First-principles data

| Formula | System | Theory | Remark | BE(Ge 3d5/2) relative to E_vac of the surface prior to adsorption (single-line experimental calibration) [eV] | ΔE_B(Ge 3d5/2) relative to the substrate line [eV] | Initial-state term of ΔE_B(Ge 3d5/2) relative to the substrate line [eV] | Final-state term of ΔE_B(Ge 3d5/2) relative to the substrate peak [eV] |
|---|---|---|---|---|---|---|---|
| p(2×2) asymmetric-dimer reconstruction of clean Ge(100) | surface Ge atom (bonded to 3 Ge, and to C of the adsorbate; 0.6 Å below the adsorbate-free surface's top heavy atom; one of 2 alike) beside intact adsorbed Ru(EtCp)2, coverage = 0.78/nm2 | r2SCAN ΔSCF on r2SCAN+rVV10 geometries | its lab check passed, but had no case like this; partly dissociated, with a bond stretched by over 18%; a 3p hole stands in for the 3d one | 33.78 | -0.02 | 0.00 | -0.02 |